Computed values

Task: estimate the r²SCAN+rVV10 result for HgZn₂Te₃ in Cc.
Answer: magnetic moment per atom 0.0 Bohr magnetons per atom